DFT results

compound & space group & functional & remark & result \\
\hline
Ba2AgSb & R3m & WC & - & hole mass (harmonic mean over directions) 0.725 m_e \\
In$_{2}$Ga$_{2}$Se$_{3}$S & Pm & DFT-PBEsol & doubtful: the gap is so narrow that the bands may be inverted & hole mass (harmonic mean over directions) 0.461 m_e \\
AuAlS$_{2}$ (gold aluminum sulfide) & R$\bar{3}$m & rev-vdW-DF2 & - & hole mass (harmonic mean over directions) 0.629 m_e; shear modulus (Hill average) 29.86 GPa; Young's modulus (Hill average) 80.00 GPa; elastic constant C11 114.9 GPa; elastic constant C12 36.75 GPa \\
GaAl$_{7}$N$_{4}$P$_{4}$ & R3m & DFT-HSE06 & doubtful: the gap is so narrow that the bands may be inverted & hole mass (harmonic mean over directions) 0.347 m_e \\
YInN$_{2}$ (yttrium indium nitride) & I4$_{1}$/amd & DFT-PBEsol & - & hole mass (harmonic mean over directions) 0.625 m_e; shear modulus (Hill average) 97.72 GPa; Young's modulus (Hill average) 245.7 GPa; elastic constant C11 272.2 GPa; elastic constant C12 87.29 GPa \\
SrCO$_{3}$ & Ama2 & DFT-PBEsol & doubtful & hole mass (harmonic mean over directions) 3.283 m_e \\
Cd2Sn3O8 & C2/m & r2SCAN+D3(BJ) & doubtful & hole mass (harmonic mean over directions) 2.841 m_e \\
Fr2LuAgI3Br3 & Fmm2 & AM05 & - & hole mass (harmonic mean over directions) 0.571 m_e \\
Cs3KRb2Au3Br3 & Cm & MS-B86bl & doubtful & hole mass (harmonic mean over directions) 4.800 m_e \\
CdMg$_{3}$Se$_{2}$STe & Cm & DFT (LDA) & doubtful & hole mass (harmonic mean over directions) 0.398 m_e \\
RbAgTl$_{2}$BrCl$_{3}$ & Pm & DFT-r2SCAN & doubtful & hole mass (harmonic mean over directions) 1.944 m_e \\
CaMgTl$_{2}$I$_{6}$ (calcium magnesium thallium iodide) & Pm & vdW-DF3-opt1 & - & hole mass (harmonic mean over directions) 0.588 m_e \\
Na$_{2}$TlCl$_{3}$ (sodium thallium chloride) & Immm & DFT-PBEsol & - & hole mass (harmonic mean over directions) 0.727 m_e; shear modulus (Hill average) 10.48 GPa; Young's modulus (Hill average) 27.40 GPa; Poisson's ratio (Hill average) 0.307; longitudinal speed of sound in a polycrystal 3.132 km/s \\
CsInCl$_{2}$ (cesium indium chloride) & C2/c & DFT-r2SCAN & - & hole mass (harmonic mean over directions) 1.189 m_e \\
SrZnSi2N4 & I-4 & WC & - & hole mass (harmonic mean over directions) 1.583 m_e \\
Sb$_{2}$OSe$_{2}$ & C2/m & r2SCAN+D4 & doubtful & hole mass (harmonic mean over directions) 0.751 m_e \\
Cu$_{2}$ZnHfSe$_{4}$ (copper zinc hafnium selenide) & I$\bar{4}$ & mBEEF & doubtful & hole mass (harmonic mean over directions) 0.848 m_e \\
PbAl$_{2}$SnO$_{6}$ (lead aluminum tin oxide) & Amm2 & LAK & doubtful & hole mass (harmonic mean over directions) 1.274 m_e \\
CaPdF$_{6}$ (calcium palladium fluoride) & Fm$\bar{3}$m & DFT-PBEsol & doubtful & hole mass (harmonic mean over directions) 4.398 m_e \\
Cu$_{2}$Al$_{2}$Se$_{3}$S & Pm & DFT-r2SCAN & - & hole mass (harmonic mean over directions) 0.977 m_e; highest zone-centre vibration of the computed cell 466.9 cm⁻¹; energy of mixing from CuAlSe2 and CuAlS2 in the P42/m structure 0.630 meV/atom \\
Li$_{2}$AlGaSe$_{4}$ (lithium aluminum gallium selenide) & I$\bar{4}$ & DFT-PBEsol & - & hole mass (harmonic mean over directions) 0.491 m_e; shear modulus (Hill average) 17.01 GPa; Young's modulus (Hill average) 44.57 GPa; elastic constant C11 54.99 GPa; elastic constant C12 25.73 GPa \\
Ca2MgCd3Sb4 & Cm & DFT-PBEsol & - & hole mass (harmonic mean over directions) 0.155 m_e; shear modulus (Hill average) 23.00 GPa; Young's modulus (Hill average) 58.88 GPa; highest zone-centre vibration of the computed cell 235.8 cm⁻¹; energy of mixing from CaMg2Sb2 and CaCd2Sb2 in the P-3m1 structure -4.588 meV/atom; Poisson's ratio (Hill average) 0.280 \\
Cd$_{2}$SnGeBr$_{8}$ & P$\bar{1}$ & r2SCAN+rVV10 & doubtful & hole mass (harmonic mean over directions) 1.169 m_e \\
CdHg$_{2}$Zn$_{2}$Se$_{5}$ (cadmium mercury zinc selenide) & R3m & mTASK & - & hole mass (harmonic mean over directions) 0.260 m_e \\
KAgAlGaS$_{4}$ & I$\bar{4}$ & DFT-PBEsol & - & hole mass (harmonic mean over directions) 2.048 m_e; highest zone-centre vibration of the computed cell 435.8 cm⁻¹; energy of mixing from KAgGa2S4 and KAgAl2S4 in the I-42m structure 0.985 meV/atom \\
HgGa$_{4}$P$_{4}$S & R3m & DFT-r2SCAN & - & hole mass (harmonic mean over directions) 0.241 m_e \\
CdSb2PbO6 & R3 & DFT-r2SCAN & doubtful & hole mass (harmonic mean over directions) 4.285 m_e \\
Cs$_{2}$AsCl$_{5}$ & I4mm & TASK & doubtful & hole mass (harmonic mean over directions) 3.432 m_e \\
CsKScInCl6 & R3 & SCAN+rVV10 & doubtful & hole mass (harmonic mean over directions) 1.106 m_e \\
MgPb$_{2}$SnSe$_{4}$ (magnesium lead tin selenide) & C2/m & DFT (LDA) & doubtful: the gap is so narrow that the bands may be inverted & hole mass (harmonic mean over directions) 0.160 m_e \\
Mg$_{2}$HgZn$_{3}$Te$_{6}$ (magnesium mercury zinc telluride) & P3m1 & MS0 & - & hole mass (harmonic mean over directions) 0.230 m_e \\
PtSO4 & I-4 & mBJ & doubtful & hole mass (harmonic mean over directions) 3.415 m_e \\